HSE06 on r²SCAN geometries gives a Ga atom (bonded to 4 O; 3.67 Å from the defect) at an O vacancy holding one H (charge -1; as H on metal; the missing O was bonded to 4 In; nearest metals In at 2.0 Å, In at 2.1 Å, In at 2.2 Å, In at 2.8 Å and Ga at 3.3 Å) in amorphous In-Ga oxide (In:Ga = 1:2) (remark: such values missed their lab check; a learned potential made the glass; metals trap two of the electrons, and in HSE06 such forms are almost never as stable as charge +1) a ⁷¹Ga C_Q of 21.9 MHz.

ωB97M-V//ωB97X-D3(BJ) predicts that gaseous RhClBr⁺ (triplet, cation of: bromochlororhodium) (remark: the singlet is spin-contaminated, so the true gap is probably about twice this; a ground state's spin is unsure) has a singlet–triplet splitting ΔEST (singlet minus triplet, no ZPE) of 0.19 eV.

HSE06 on r²SCAN geometries predicts that an O atom (of a hydroxyl; neighbours Ga at 1.90 Å (which has 4 O), In at 2.30 Å (6 O); H at 0.971 Å; 0.97 Å from the defect) at interstitial H (charge -1; as a hydroxyl; nearest metals Ga at 2.4 Å, In at 2.6 Å, In at 2.6 Å, Zn at 3.0 Å and Ga at 3.2 Å) in amorphous InGaZnO4 quenched at 270 K/ps (remark: such values missed their lab check; a learned potential made the glass; it may ionize in a larger cell; metals trap two of the electrons, and in HSE06 such forms are almost never as stable as charge +1; includes a lasting rearrangement of the glass) has a C_Q(¹⁷O) of -6.17 MHz and a quadrupole asymmetry parameter η of 0.83.

PBEsol + Boltzmann transport gives orthorhombic LaPt in No. 63 (remark: the same calculation in r2SCAN missed its lab check) an a-axis phonon-limited resistivity at 295 K of 16.3 uOhm cm, a ρb(295 K), phonon-limited of 21.6 uOhm cm, an electrical resistivity due to phonon scattering at 295 K, current along c of 11.7 uOhm cm and a directionally averaged electron-phonon resistivity at 295 K of 15.5 uOhm cm.

harmonic transition-state theory on RPBE//rev-vdW-DF2 predicts that SiBr2N(CH3)2* → SiBrN(CH3)2* + Br* on the Si-terminated tetragonal MoSi2(112) surface has a log₁₀ of the forward rate constant kf (s⁻¹) at 200 °C of 11.9, a log₁₀ of the forward rate constant kf (s⁻¹) at 300 °C of 12.0, a log₁₀ of the forward rate constant kf (s⁻¹) at 400 °C of 12.1 and a common logarithm of the rate constant of the back reaction in s⁻¹ per site, at 300 °C and unit coverages of 7.9.

r²SCAN+rVV10 gives (Na, In)-codoped w-ZnO with Na on 4.17% and In on 4.17% of cation sites (cell and ions relaxed to zero stress, one Zn44Na2In2O48 SQS cell, single ferroelectric domain) (remark: not checked against measurements) a stiffness matrix element C11 of 200 GPa, a stiffness matrix element C12 of 127 GPa, a stiffness matrix element C13 of 113 GPa, a stiffness matrix element C33 of 199 GPa and a stiffness matrix element C44 of 35 GPa.

RPA+rSE@PBEsol//r²SCAN+rVV10 predicts that RuCp2 adsorbed on bare α-quartz SiO2(0001), closed by siloxane bridges (not dissociated, surface concentration 0.70E14 cm-2) (remark: not checked against measurements) has a ΔE_ads (negative means binding) of -0.41 eV.

r²SCAN+rVV10 gives B1-phase GaN with Sc occupying 12.5% of cation sites (cell and ions relaxed to zero stress, single Ga42Sc6N48 SQS cell) a volume/cation of 19.19 Å^3.

DD-RSH-CAM predicts that Ba replacing Zr (BaZr) in m-ZrO2 has a lowest stable charge state of -2 e.

transition-state theory on r²SCAN+rVV10 predicts that the reaction HfCp(NMe2)3 → Hf(C5H5)(NMe2)2* + NMe2* (HfCp(NMe2)3 = (cyclopentadienyl)tris(dimethylamido)hafnium) at a full inhibitor layer of butylamine (bound by BuNH2 → C4H10N* + ½ H2; 2.5 per nm²) on clean Ru(0001) (1.57 nm² supercell, gas pressure 10 Pa) (remark: not checked against measurements; an unconfirmed saddle; the inhibitors move aside, over an unknown barrier; the product can fall back, so it assumes a further step that takes 1 s; with estimated vibrations) has a base-10 logarithm of the per-site net rate in s⁻¹ at 150 °C, assuming no competing reactions of -22.4, a base-10 logarithm of the per-site net rate in s⁻¹ at 250 °C, assuming no competing reactions of -19.7 and a base-10 logarithm of the per-site net rate in s⁻¹ at 350 °C, assuming no competing reactions of -19.6.

r²SCAN+rVV10 predicts that an m-Hf0.5Zr0.5O2 (110) slab in vacuum (P21/c, 7 cation layers) (layered order with Hf and Zr each on every other plane, no surface passivation) (remark: not checked against measurements) has a surface energy (mean of both faces) of 1.97 J/m², an energy measured from that of the bulk P21/c monoclinic structure of 671.9 meV per cation, a total energy of the corresponding bulk phase relative to the bulk m-phase (P21/c) of 0.4 meV per cation and an absolute vacuum-level difference between the two surfaces of 0.14 eV.

r²SCAN+rVV10 predicts that the reaction HF(g) → F(surface) + 1/2 H2(g) on F-adsorbed AlN(10-10) (θ = 13.0 F/nm², initially adsorbate-free surface) (periodic surface cell, 0.93 nm² in area) (remark: not checked against measurements; a rebuilt layer, which a real surface needn't reach; not fully relaxed) has a mean reaction energy between zero coverage and this coverage of -1.27 eV.

r²SCAN+rVV10 gives the reaction Sc-O + H2O → Sc-OH + H-O of one molecule with one Sc-O bond in Sc2O3 with an amorphous structure (at one 2.14 Å bond picked as typical, with the attacked Sc bonded to 6 O, and the leaving O to 4 Sc at angles of 97°, 98° and 118° to the bond, at the transition state) (remark: a learned potential made the glass; other bonds change too; the attacked bond doesn't fully break) a d(Sc–O) between the attacked and leaving atoms of 2.39 angstrom, a d(Sc–O) between the attacked atom and the O from the molecule of 2.20 angstrom, a d(O_molecule–H_transferred) of 1.30 angstrom and a distance d(O–H) between the leaving and transferred atoms of 1.09 angstrom.

harmonic transition-state theory on RPBE//rev-vdW-DF2 gives the reaction Mo(C6H6)2* → Mo(cyclo[CCHCHCHCHCH])(C6H6)* + H* on Mo(110) precovered with 4.6 H per nm² (slab area 1.75 × 10⁻¹⁴ cm² per cell) (remark: may be too fast, as any rise to the separated fragments isn't counted) a log₁₀ of the forward rate constant kf (s⁻¹) at 200 °C of 5.8, a log₁₀ of the forward rate constant kf (s⁻¹) at 300 °C of 7.0 and a log₁₀ of the forward rate constant kf (s⁻¹) at 400 °C of 7.9.

HSE06 on r²SCAN+rVV10 geometries predicts that polar orthorhombic (Pca21) Hf0.5Zr0.5O2 with Al on 6.25% of the cation sites, Ce on 3.12% of the cation sites and compensating vacancies on 1.56% of the O sites (stress-free, one quasi-random Zr15Hf14Al2CeO63 cell, lowest unconstrained path found for polarization reversal in 32 formula units) has a calculated VBM–CBM gap (at the transition state) of 3.74 eV.

r2SCAN predicts that B_i migration in cubic Al in No. 225 (at the highest-energy saddle point for 3D diffusion, B coordinated by 6 Al) has a d_min(B-Al) of 1.97 angstrom, a B offset from the nearest ideal Al position of 1.41 angstrom and a site-to-site distance d for the B jump of 2.82 angstrom.

transition-state theory on HSE06-D3(BJ)//r²SCAN+rVV10 gives the reaction O-[C3H9Si]* + HfCl4 → O-HfCl3* + [C3H9Si]Cl at a full inhibitor layer of (dimethylamino)trimethylsilane (bound by SiMe3(NMe2) + H* → SiC3H9* + C2H7N; 2.0 per nm²), less one molecule per cell, on β-Si3N4(0001) with mixed OH/NH termination (6.0 and 6.0 groups per nm², respectively) (1.50 nm² supercell, gas pressure 10 Pa) (remark: not checked against measurements; the slab has a lower form; with estimated vibrations) a base-10 logarithm of the unimolecular rate constant from the adsorbed state in s⁻¹ at 250 °C of -20.1.

r²SCAN ΔSCF predicts that a Zn atom (with a share of the trapped electrons; neighbours O at 2.00, 2.01 and 2.04 Å; nearest metal Ga at 2.36 Å; 4.55 Å from the defect) at interstitial H (charge -1; as a hydroxyl; nearest metals Ga at 2.3 Å, Ga at 2.5 Å, Ga at 2.6 Å, Zn at 3.1 Å and Zn at 3.1 Å) in amorphous Ga-Zn-O with Ga:Zn = 1:2 (remark: not checked against measurements; a learned potential made the glass; metals trap two of the electrons, and in HSE06 such forms are almost never as stable as charge +1; without the cell's charged background, about 0.2 eV higher per unit of positive charge) has a Zn 2p core-level binding energy shift relative to the Zn average in the defect-free film of -0.36 eV.

ωB97M-V//PBE0-D3(BJ) predicts that the gas-phase reaction Si(tBu)(NMe2)3 → SiH(NMe2)3 + Me2C=CH2 (remark: not checked against measurements) has a ΔH_rxn at 298 K of 93.7 kJ/mol, a reaction free energy at 298 K and 1 bar of 38 kJ/mol, a reaction free energy at 500 K and 1 bar of 0.0 kJ/mol and a reaction free energy at 700 K and 1 bar of -37 kJ/mol.

LDA predicts that a superlattice built from repeated rutile TiO2/GeO2 (001) bilayers (alternating blocks of 2 and 1 cation planes, no applied stress, P21/c, directions indexed on the ideal rutile cell, taking a ≤ b) (remark: the same calculation in PBEsol on the r2SCAN+rVV10 structure missed its lab check; its symmetry isn't settled) has an optical relative permittivity parallel to a of 6.26, a high-frequency dielectric constant along b of 6.27 and a clamped-ion dielectric constant in the c direction of 7.33.

r²SCAN-D4//ωB97X-D3(BJ) predicts that the gas-phase DEA reaction SnCl2(OH2) + e⁻ → SnCl(OH2) + Cl⁻ (remark: not checked against measurements) has a thermochemical threshold Eth(0 K) of 0.63 eV.

r2SCAN gives RuAl (CsCl prototype), Σ5 (310)[001] symmetric tilt GB, Ni on Al site (most stable site, solute coverage of 1 atom per 0.84 nm²) a minimum Ni-Al distance from the solute of 2.35 angstrom, a minimum Ni-Ru distance from the solute of 2.58 angstrom, a Bader charge on the Ni solute atom of -0.39 e, a m_Hirshfeld of the Ni solute of 0.46 μ_B and an atomic volume of the Ni solute (Voronoi) of 14.9 Å^3.

rev-vdW-DF2 on r²SCAN+rVV10 geometries predicts that one N2 molecule in non-crystalline silicon oxycarbide containing 9 atom % C but no H (simulation cell Si42C10O64) (at the minimum-energy site of one simulation cell, centre 3.22 Å from the closest atom of the guest-free glass, closest contact N···O = 3.04 Å) (remark: not checked against measurements; the glass is a bond-switching model; for the intact gas, which may also react with the glass) has an incorporation energy E_inc (free-gas reference, negative means bound) of -0.29 eV.

r²SCAN with HSE06 band edges gives vanadium (V, which isn't a vacancy) on Hf's site in HfO2 in Pca21 (remark: less sure for a partly filled d or f shell; the host's gap may be too narrow; this method missed its lab check) an E(+/0) - E_VBM of 2.10 eV, an E_CBM - E(+/0) of 3.98 eV, an E(0/-) - E_VBM of 2.66 eV, an E_CBM - E(0/-) of 3.42 eV, an E(-/2-) - E_VBM of 4.46 eV and an E_CBM - E(-/2-) of 1.62 eV.